Simulation summary

1. BaHOCl (space group Pnma, orthorhombic), (010)-oriented surface, 9.5 Å slab: PET-OMAD-S (machine-learned potential) surface energy 0.25 J m-2
2. Y2Fe2CSn2 (space group C2/m, monoclinic), (010)-oriented surface, 4.1 Å slab: hybrid DFT (HSE06) (remark: doubtful: it includes the strain energy of another functional's geometry) surface energy 1.52 J m-2
3. Pb4SnSSe4 (space group R3m, rhombohedral), (11-20)-oriented surface, 4.3 Å slab: PET-MAD-S 1.6 (machine-learned potential) surface energy 0.20 J m-2
4. Ni7In3 (space group C2/m, monoclinic), (100)-oriented surface, 6.5 Å slab: hybrid DFT (HSE06) (remark: doubtful: it includes the strain energy of another functional's geometry) surface energy 1.46 J m-2
5. Ti3Ni5 (space group P4/mmm, tetragonal), (110)-oriented surface, 6.5 Å slab: DFT (PBEsol) surface energy 2.06 J m-2
6. Zr4TiIn3 (space group I4/mmm, tetragonal), (100)-oriented surface, 6.5 Å slab: HSE03 (remark: doubtful: it includes the strain energy of another functional's geometry) surface energy 1.53 J m-2
7. SrZn2 (space group P6/mmm, hexagonal), (10-11)-oriented surface, 14.2 Å slab: r2SCAN+SOC (remark: doubtful: it includes the strain energy of another functional's geometry) surface energy 0.66 J m-2
8. manganese orthogermanate (space group Pbam, orthorhombic), (010)-oriented surface, 9.3 Å slab: r2SCAN+rVV10 (remark: not the ground state) surface energy 1.38 J m-2
9. Hf2NbWC4 (space group C2/m, monoclinic), (010)-oriented surface, 4.7 Å slab: DFT (r2SCAN) surface energy 3.41 J m-2
10. La3Co2Si2N3 (space group I4/mmm, tetragonal), (100)-oriented surface, 5.7 Å slab: DFT (PBEsol) surface energy 1.89 J m-2
11. TiCu2 (space group P6_3/mmc, hexagonal), (10-10)-oriented surface, 4.2 Å slab: PET-OMat-S (machine-learned potential) surface energy 1.71 J m-2
12. Ba2PdGe (space group R3m), (11-20) surface, 4.5 Å film: vdW-DF3-opt1 (remark: doubtful: it includes the strain energy of another functional's geometry) surface energy 0.62 J m-2
13. CoPtNi3 (space group R3m, rhombohedral), (11-20)-oriented surface, 7.7 Å slab: EAM (force field) surface energy 2.26 J m-2
14. Pb3SeTe2 (space group Pmmn), (010) surface, 6.4 Å film: DFT (r2SCAN) surface energy 0.15 J m-2
15. HgZn4SeTe4 (space group R3m), (11-20) surface, 8.6 Å film: PET-OMat-S+D3(BJ) (machine-learned potential) surface energy 0.36 J m-2
16. NaMn3O6 (space group C2/m), (010) surface, 16.9 Å film: MACE-MPA-0 (machine-learned potential) surface energy 1.10 J m-2
17. TiMo2SiC4 (space group P3m1, trigonal), (11-20)-oriented surface, 8.3 Å slab: DFT (LDA) (remark: doubtful: it includes the strain energy of another functional's geometry) surface energy 2.14 J m-2
18. Fe4ZnGa (space group C2/m), (100) surface, 10.5 Å film: DFT (PBEsol) surface energy 2.73 J m-2
19. LaZrSi (space group P4/nmm, tetragonal), (100)-oriented surface, 10.6 Å slab: DFT (r2SCAN) surface energy 1.27 J m-2
20. VRu3 (space group P6_3/mmc, hexagonal), (0001)-oriented surface, 4.2 Å slab: DFT (PBEsol) surface energy 2.54 J m-2
21. NiCu5Al6 (space group Cmmm, orthorhombic), (010)-oriented surface, 12.3 Å slab: hybrid DFT (HSE06) (remark: doubtful: it includes the strain energy of another functional's geometry) surface energy 0.76 J m-2
22. Sr2Sc2Bi2S (space group I4/mmm, tetragonal), (100)-oriented surface, 4.9 Å slab: HISS (remark: doubtful: it includes the strain energy of another functional's geometry) surface energy 0.57 J m-2
23. NbPd2 (space group I4/mmm), (110) surface, 7.1 Å film: HSEsol (remark: doubtful: it includes the strain energy of another functional's geometry) surface energy 2.08 J m-2
24. magnesium acetylide (space group P4_2/mnm, tetragonal), (100)-oriented surface, 7.8 Å slab: r2SCAN+rVV10 surface energy 1.29 J m-2